{"formula": "rhombohedral Ba2Ni2Rh", "sg": "R-3m, No. 166", "xc": "r2SCAN+rVV10", "net spin moment [μB per atom]": 0.15}
{"formula": "(110) orthorhombic potassium dihydrogen phosphate surface", "sg": "Fdd2, No. 43", "case": "H termination above HO2", "xc": "DFT (r2SCAN)", "surface energy γ [J m⁻²]": 0.29}